Calculated properties

When a free-standing (111) slab of polar orthorhombic (Pca21) HfO$_2$ with 5 cation layers (polarization along c, 1 F⁻ adsorbed on the positive surface and 1 O replaced by F on the negative surface per 45 Å² cell) is calculated with r2SCAN+rVV10 (remark: not checked against measurements), the distance between cation planes 1 and 2, counting from the positively polarised side is 2.942 angstrom, the distance between cation planes 2 and 3, counting from the positively polarised side is 2.936 angstrom, the distance between cation planes 3 and 4, counting from the positively polarised side is 2.943 angstrom and the distance between cation planes 4 and 5, counting from the positively polarised side is 2.927 angstrom. When the Ni⁻ + N$_2$ channel in DEA to Ni(N$_2$) in the gas phase is calculated with CCSD(T)//ωB97X-D3(BJ) (remark: not checked against measurements; some of this molecule's thresholds have a large triples correction), the minimum energy thermochemically required for the reaction at 0 K is -0.24 eV.